DFT results

[r²SCAN] In4PNAs2 (Pm) (remark: doubtful: it includes the strain energy of another functional's geometry): energy of mixing ΔE_mix (reference states: In₂PAs and In₂NAs, both in space group R3m) = 24.12 meV atom⁻¹
[TPSS] rock-salt BaSe (Fm-3m), (001) surface, 16.4 Å film: VBM depth below vacuum = 4.22 eV [lab value: BaSe (cubic, Fm-3m): ionisation energy = 4.7 eV (298 K, photoelectric threshold)]
[GFN1-xTB (tight binding)] hexagonal ZrMoS₄ (P6̄m2), Bi atom occupying a S lattice site (Bi_S) (next to 3 Mo), 1/16 substitution (remark: doubtful: it relaxed to a cell whose proportions differ from the given one's by over 8%): average DOS within approximately ±0.4 eV of the Fermi level = 0.592 states/eV per atom
[PBE+D3] BiInSe3 (P21/m), sheet, 2 layers: VBM depth below vacuum = 5.69 eV
[PET-OMat-S (machine-learned potential)] hexagonal Mo₂WC₃ (P6̄m2), (112̄0) surface plane, d_slab = 7.2 Å: γ_surf = 3.54 J m-2
[PET-MAD-S 1.6 (machine-learned potential)] trigonal Mg₈Ca₃Sr (P3m1): formation energy from the elements = -0.14 eV per atom
[r²SCAN+rVV10] trigonal SiSSe (P3m1): m_h* (harmonic average over directions) = 0.542 m0
[GGA-PBEsol] tetragonal ZrNbBa₂O₆ (P4/mmm), Ag atom occupying a Ba lattice site (Ag_Ba), 1/8 substitution: unit cell dimension a = 4.125 Å, c = 8.246 Å, mean dopant-site bond length (CN = 12) = 2.981 Å, relative variation of the volume per atom = -0.906 %
[HSE06@PBE] monoclinic HfO2 (P21/c), (001) surface, 10.5 Å film: VBM depth below vacuum = 8.43 eV
[GGA-PBEsol] monoclinic Cd₄CaSrSb₄ (C2/m), (010) surface plane, d_slab = 4.7 Å: γ_surf = 0.50 J m-2
[PBE+D4] B1 aluminum nitride, (110) surface plane, d_slab = 11.5 Å (remark: doubtful: it includes the strain energy of another functional's geometry): γ_surf = 3.75 J m-2
[r²SCAN] cubic Th₃Y (Pm3̄m), (111) surface plane, d_slab = 8.6 Å: mean nearest-neighbour distance = 3.490 Å, slab thickness between the outermost nuclei = 5.673 Å, shortest nearest-neighbor distance = 3.478 Å
[r²SCAN] rhombohedral Al₂YLaO₆ (R32), Pb atom occupying an Al lattice site (Pb_Al), 1/8 substitution: M_tot per cell = 1 μB, maximum site-projected spin moment = 0.149 μB
[LDA] chalcopyrite CuBS2, neutral boron antisite on the copper site, 32-site supercell (remark: doubtful): M_tot per cell = 0.338 μB, maximum site-projected spin moment = 0.024 μB
[PET-OMAD-S (machine-learned potential)] hexagonal LiYSi (P6̄2m), (101̄0) surface plane, d_slab = 12.0 Å: γ_surf = 1.38 J m-2
[r²SCAN] orthorhombic Mo₂TaTiSi₈ (C222): average DOS within approximately ±0.4 eV of the Fermi level = 0.341 states/eV per atom
[GGA-PBEsol] tetragonal InNiAg (I4mm), (100) surface plane, d_slab = 7.9 Å: workfunction = 4.28 eV
[r²SCAN] monoclinic AlGa₃N₃P (Cm): unit cell dimension a = 12.34 Å, b-axis length = 3.333 Å, c = 5.764 Å, β angle of the conventional unit cell = 117.7 °
[r²SCAN+rVV10] 2H-TaS2 (P63/mmc), sheet, 2 layers: average DOS within approximately ±0.2 eV of the Fermi level = 0.755 states/eV per atom
[GGA-PBEsol] trigonal Zn₂PI (P3m1): unit cell dimension a = 4.028 Å, c = 7.154 Å, D_calc = 4.767 g cm⁻³, mean nearest-neighbour distance = 2.397 Å, shortest nearest-neighbor distance = 2.249 Å
[r²SCAN] hexagonal PdWSi (P6̄2m) (remark: doubtful: it includes the strain energy of another functional's geometry): formation energy from the elements = -0.14 eV per atom
[GGA-PBE] orthorhombic trititanium pentoxide (Cmcm), (001) surface plane, d_slab = 5.0 Å: VBM depth below vacuum = 4.59 eV
[GGA-PBEsol] rhombohedral NiCo₂Fe (R3m): net magnetic moment μ = 1.60 μ_B/atom
[PET-OMat-S (machine-learned potential)] Pb3CdSn2TeSe5 (Cmmm): largest normal-mode wavenumber at the simulation cell's Brillouin-zone center = 122.1 1/cm
[BLYP] rhombohedral PtRh (R3̄m), (112̄0) surface plane, d_slab = 9.7 Å: theoretical VBM–CBM gap = 0.00 eV
[GGA-PBE] orthorhombic Sn₂SiGe (Imm2): V/N = 28.8 A^3/atom
[GGA-PBEsol] monoclinic In₅AlAs₆ (Cm), (010) surface plane, d_slab = 6.4 Å: VBM depth below vacuum = 5.03 eV
[r²SCAN+rVV10] H₂MnO₂, neutral Mn vacancy (V_Mn) in a sheet, periodic cell with 35 atoms (remark: not the ground state): M_tot per cell = 28 μB, maximum site-projected spin moment = 4.556 μB
[GGA-PBE] trigonal Cu₃CdS₄ (P3m1): average DOS within approximately ±0.4 eV of the Fermi level = 0.655 states/eV per atom
[PET-OMat-S (machine-learned potential)] trigonal GaInBP₃ (P3m1): K_0 = 80 GPa
[PET-OMat-S (machine-learned potential)] Fe2PtNi (Pmmm), (110) surface, 6.4 Å film: γ_surf = 1.90 J m-2
[PBE+D3(BJ)] orthorhombic ZrW₂TaSe₈ (Pmm2): formation energy from the elements = -0.72 eV per atom